1. amorphous gallium-zinc oxide (5:1 Ga:Zn), O atom (bonded to 3 Ga and 1 Zn; 3.25 Å from the defect) at an O vacancy holding two H (charge +2; as one H on metal and a hydroxyl; the missing O was bonded to 3 Ga; nearest metals Ga at 1.9 Å, Ga at 2.0 Å, Ga at 2.1 Å, Zn at 3.0 Å and Ga at 3.1 Å): LAK on r2SCAN geometries (remark: such values missed their lab check; a learned potential made the glass) nuclear quadrupole coupling constant C_Q of ¹⁷O 2.72 MHz
2. amorphous indium-zinc oxide (5:1 In:Zn), O atom (bonded to 4 In; 3.45 Å from the defect) at an O vacancy (charge +2; the missing O was bonded to 4 In; nearest metals In at 2.1 Å, In at 2.4 Å, In at 2.6 Å, In at 3.1 Å and In at 3.1 Å): HSE06 on r2SCAN geometries (remark: such values missed their lab check; a learned potential made the glass) nuclear quadrupole coupling constant C_Q of ¹⁷O -3.11 MHz
3. amorphous In-Ga oxide (In:Ga = 1:5), O atom (bonded to 1 In and 2 Ga; 2.90 Å from the defect) at an O vacancy holding two H (charge +2; as one H on metal and a hydroxyl; the missing O was bonded to 1 In and 2 Ga; nearest metals Ga at 1.8 Å, Ga at 1.9 Å, In at 2.5 Å, Ga at 3.2 Å and Ga at 3.6 Å): LAK on r2SCAN geometries (remark: such values missed their lab check; a learned potential made the glass) nuclear quadrupole coupling constant C_Q of ¹⁷O 5.03 MHz
4. amorphous oxide with a metal composition of In:Ga:Zn = 3:1:2, O atom (neighbours Ga at 1.86 Å (which has 4 O), In at 2.08 Å (6 O), In at 2.20 Å (6 O); 2.85 Å from the defect) at an O vacancy holding one H (charge -1; as H on metal; the missing O was bonded to 1 In, 1 Ga and 2 Zn; nearest metals Ga at 2.0 Å, Zn at 2.1 Å, Zn at 2.1 Å, In at 2.5 Å and Ga at 3.3 Å): HSE06 on r2SCAN geometries (remark: such values missed their lab check; a learned potential made the glass; it may ionize in a larger cell; metals trap two of the electrons, and in HSE06 such forms are almost never as stable as charge +1) nuclear quadrupole coupling constant C_Q of ¹⁷O -4.59 MHz, electric field gradient asymmetry parameter 0.69
5. amorphous In-Ga-Zn oxide (In:Ga:Zn = 1:2:1), O atom (bonded to 1 In, 1 Ga and 2 Zn; 3.74 Å from the defect) at an O vacancy (charge 0; the missing O was bonded to 1 In and 2 Zn; nearest metals Zn at 1.6 Å, In at 1.6 Å, Zn at 1.9 Å, Ga at 3.4 Å and Ga at 3.6 Å): r²SCAN (remark: such values missed their lab check; a learned potential made the glass) nuclear quadrupole coupling constant C_Q of ¹⁷O 1.01 MHz, electric field gradient asymmetry parameter 0.45
6. amorphous gallium-zinc oxide (2:1 Ga:Zn), O atom (bonded to 1 Ga and 2 Zn at 1.87 to 1.91 Å), defect-free, quenched sample 5: HSE06 on r2SCAN geometries (remark: such values missed their lab check; a learned potential made the glass) nuclear quadrupole coupling constant C_Q of ¹⁷O 5.75 MHz
7. amorphous gallium-zinc oxide (1:5 Ga:Zn), O atom (bonded to 1 Ga and 3 Zn; 3.32 Å from the defect) at an O vacancy (charge +2; the missing O was bonded to 1 Ga and 2 Zn; nearest metals Zn at 2.0 Å, Zn at 2.7 Å, Ga at 2.7 Å, Zn at 2.8 Å and Zn at 3.0 Å): LAK on r2SCAN geometries (remark: such values missed their lab check; a learned potential made the glass; includes a lasting rearrangement of the glass) nuclear quadrupole coupling constant C_Q of ¹⁷O 3.13 MHz
8. amorphous oxide with a metal composition of In:Ga:Zn = 1:3:2, O atom (bonded to 1 In and 2 Zn; 2.73 Å from the defect) at an O vacancy holding one H (charge -1; as H on metal; the missing O was bonded to 2 In, 1 Ga and 1 Zn; nearest metals Ga at 2.1 Å, In at 2.2 Å, Zn at 2.2 Å, In at 2.4 Å and Zn at 3.2 Å): HSE06 on r2SCAN geometries (remark: such values missed their lab check; a learned potential made the glass; it may ionize in a larger cell; metals trap two of the electrons, and in HSE06 such forms are almost never as stable as charge +1) nuclear quadrupole coupling constant C_Q of ¹⁷O 6.14 MHz
9. amorphous oxide with a metal composition of In:Ga:Zn = 1:4:1, O atom (bonded to 1 In, 1 Ga and 1 Zn; 3.44 Å from the defect) at an O vacancy (charge +2; the missing O was bonded to 1 In, 1 Ga and 1 Zn; nearest metals Zn at 2.2 Å, In at 2.4 Å, Ga at 2.7 Å, Ga at 3.2 Å and Ga at 3.8 Å): LAK on r2SCAN geometries (remark: such values missed their lab check; a learned potential made the glass) nuclear quadrupole coupling constant C_Q of ¹⁷O 5.55 MHz
10. amorphous indium-zinc oxide (2:1 In:Zn), O atom (bonded to 3 In and 1 Zn; 3.63 Å from the defect) at an O vacancy (charge 0; the missing O was bonded to 1 In and 2 Zn; nearest metals Zn at 1.7 Å, In at 1.8 Å, Zn at 2.4 Å, In at 3.5 Å and In at 3.5 Å): HSE06 on r2SCAN geometries (remark: such values missed their lab check; a learned potential made the glass; includes a lasting rearrangement of the glass) nuclear quadrupole coupling constant C_Q of ¹⁷O 1.81 MHz
11. amorphous oxide with a metal composition of In:Ga:Zn = 2:1:2, O atom (bonded to 2 In and 2 Zn; 3.89 Å from the defect) at an O vacancy (charge 0; the missing O was bonded to 2 Ga and 1 Zn; nearest metals Ga at 1.3 Å, Zn at 1.9 Å, Ga at 2.7 Å, Zn at 2.8 Å and In at 3.4 Å): HSE06 on r2SCAN geometries (remark: such values missed their lab check; a learned potential made the glass; includes a lasting rearrangement of the glass) nuclear quadrupole coupling constant C_Q of ¹⁷O 4.22 MHz
12. amorphous oxide with a metal composition of In:Ga:Zn = 3:2:1, O atom (bonded to 2 In and 1 Ga at 1.83 to 2.28 Å), defect-free, quenched sample 7: r²SCAN (remark: such values missed their lab check; a learned potential made the glass) nuclear quadrupole coupling constant C_Q of ¹⁷O -3.71 MHz, electric field gradient asymmetry parameter 0.67
13. amorphous Ga-Zn oxide (Ga:Zn = 1:1), O atom (bonded to 2 Ga and 1 Zn; 3.18 Å from the defect) at an O vacancy (charge +2; the missing O was bonded to 3 Ga; nearest metals Ga at 1.8 Å, Ga at 1.8 Å, Ga at 2.3 Å, Zn at 3.3 Å and Zn at 3.4 Å): HSE06 on r2SCAN geometries (remark: such values missed their lab check; a learned potential made the glass; includes a lasting rearrangement of the glass) nuclear quadrupole coupling constant C_Q of ¹⁷O 5.44 MHz
14. amorphous oxide with a metal composition of In:Ga:Zn = 2:3:1, O atom (bonded to 1 In, 1 Ga and 1 Zn; 3.82 Å from the defect) at an O vacancy (charge 0; the missing O was bonded to 1 In and 2 Ga; nearest metals In at 1.6 Å, Ga at 1.8 Å, Ga at 2.1 Å, In at 2.9 Å and In at 3.6 Å): HSE06 on r2SCAN geometries (remark: such values missed their lab check; a learned potential made the glass) nuclear quadrupole coupling constant C_Q of ¹⁷O 4.90 MHz
15. amorphous indium-gallium oxide (2:1 In:Ga), O atom (bonded to 3 In and 1 Ga; 3.31 Å from the defect) at interstitial H (charge +1; as a hydroxyl; nearest metals Ga at 2.4 Å, In at 2.6 Å, Ga at 2.9 Å, In at 2.9 Å and In at 3.1 Å): r²SCAN (remark: such values missed their lab check; a learned potential made the glass; the sign means little, as η is near 1) nuclear quadrupole coupling constant C_Q of ¹⁷O 2.21 MHz, electric field gradient asymmetry parameter 0.99
16. amorphous indium-zinc oxide (1:3 In:Zn), O atom (bonded to 1 In and 3 Zn; 3.31 Å from the defect) at two interstitial H from a split H2 (charge 0; as one H on metal and a hydroxyl; the metals nearest to either H are Zn at 1.6 Å, Zn at 1.7 Å, Zn at 2.5 Å, Zn at 2.5 Å and In at 2.7 Å): r²SCAN (remark: such values missed their lab check; a learned potential made the glass; includes a lasting rearrangement of the glass) nuclear quadrupole coupling constant C_Q of ¹⁷O 2.80 MHz, electric field gradient asymmetry parameter 0.57
17. amorphous oxide with a metal composition of In:Ga:Zn = 1:1:4, O atom (bonded to 1 In and 3 Zn; 3.44 Å from the defect) at an O vacancy with one H 2.9 Å away (charge -1; as H on metal; the missing O was bonded to 4 Zn; the metals nearest to the vacant site are Zn at 1.1 Å, Zn at 1.6 Å, Zn at 2.2 Å, Zn at 3.2 Å and Zn at 3.3 Å): HSE06 on r2SCAN geometries (remark: such values missed their lab check; a learned potential made the glass; metals trap two of the electrons, and in HSE06 such forms are almost never as stable as charge +1; includes a lasting rearrangement of the glass) nuclear quadrupole coupling constant C_Q of ¹⁷O 2.74 MHz
18. amorphous oxide with a metal composition of In:Ga:Zn = 10:1:1, O atom (bonded to 1 In, 1 Ga and 1 Zn at 1.80 to 2.12 Å), defect-free, quenched sample 6: r²SCAN (remark: such values missed their lab check; a learned potential made the glass) nuclear quadrupole coupling constant C_Q of ¹⁷O 5.36 MHz, electric field gradient asymmetry parameter 0.86
19. reduced-density amorphous InGaZnO4 (ρ = 5.53 g cm⁻³), O atom (of a hydroxyl; neighbours Ga at 1.90 Å (which has 5 O), Zn at 2.10 Å (4 O), Zn at 2.13 Å (4 O); H at 0.993 Å; 0.99 Å from the defect) at interstitial H (charge +1; as a hydroxyl; nearest metals Ga at 2.3 Å, Zn at 2.4 Å, Zn at 2.5 Å, Zn at 2.5 Å and Ga at 2.9 Å): HSE06 on r2SCAN geometries (remark: such values missed their lab check; a learned potential made the glass) nuclear quadrupole coupling constant C_Q of ¹⁷O -5.22 MHz, electric field gradient asymmetry parameter 0.81
20. amorphous oxide with a metal composition of In:Ga:Zn = 2:1:3, O atom (neighbours Ga at 1.93 Å (which has 4 O), In at 2.08 Å (5 O), In at 2.23 Å (6 O); 1.95 Å from the defect) at an O vacancy (charge +2; the missing O was bonded to 3 In and 1 Zn; nearest metals In at 2.1 Å, In at 2.4 Å, In at 2.7 Å, Zn at 2.8 Å and Zn at 3.4 Å): LAK on r2SCAN geometries (remark: such values missed their lab check; a learned potential made the glass; includes a lasting rearrangement of the glass) nuclear quadrupole coupling constant C_Q of ¹⁷O 4.94 MHz, electric field gradient asymmetry parameter 0.82
21. amorphous Ga2O3, O atom (bonded to 3 Ga; 2.79 Å from the defect) at an O vacancy (charge +2; the missing O was bonded to 3 Ga; nearest metals Ga at 1.9 Å, Ga at 2.2 Å, Ga at 2.9 Å, Ga at 3.0 Å and Ga at 3.2 Å): HSE06 on r2SCAN geometries (remark: such values missed their lab check; a learned potential made the glass; includes a lasting rearrangement of the glass) nuclear quadrupole coupling constant C_Q of ¹⁷O 5.43 MHz
22. amorphous Ga-Zn oxide (Ga:Zn = 1:2), O atom (bonded to 2 Ga and 1 Zn; 3.73 Å from the defect) at an O vacancy holding two H (charge 0; as two H on metals; the missing O was bonded to 4 Zn; nearest metals Zn at 1.6 Å, Zn at 1.8 Å, Zn at 2.3 Å, Zn at 2.6 Å and Zn at 3.4 Å): r²SCAN (remark: such values missed their lab check; a learned potential made the glass) nuclear quadrupole coupling constant C_Q of ¹⁷O 4.74 MHz, electric field gradient asymmetry parameter 0.65
23. amorphous indium-gallium oxide (1:1 In:Ga), O atom (bonded to 4 In; 2.56 Å from the defect) at an O vacancy with one H 3.2 Å away (charge -1; as H on metal; the missing O was bonded to 1 In and 2 Ga; the metals nearest to the vacant site are In at 1.7 Å, Ga at 1.7 Å, Ga at 2.2 Å, Ga at 2.6 Å and Ga at 3.5 Å): LAK on r2SCAN geometries (remark: such values missed their lab check; a learned potential made the glass; metals trap two of the electrons, and in HSE06 such forms are almost never as stable as charge +1; includes a lasting rearrangement of the glass) nuclear quadrupole coupling constant C_Q of ¹⁷O -1.81 MHz
24. amorphous indium-gallium oxide (3:1 In:Ga), O atom (neighbours Ga at 1.86 Å (which has 4 O), Ga at 1.94 Å (5 O), In at 2.23 Å (3 O); 2.61 Å from the defect) at an O vacancy with one H 2.6 Å away (charge -1; as H on metal; the missing O was bonded to 3 In; the metals nearest to the vacant site are In at 1.6 Å, In at 2.2 Å, In at 2.5 Å, In at 2.8 Å and Ga at 3.0 Å): r²SCAN (remark: such values missed their lab check; a learned potential made the glass; it may ionize in a larger cell; metals trap two of the electrons, and in HSE06 such forms are almost never as stable as charge +1) nuclear quadrupole coupling constant C_Q of ¹⁷O 4.92 MHz, electric field gradient asymmetry parameter 0.28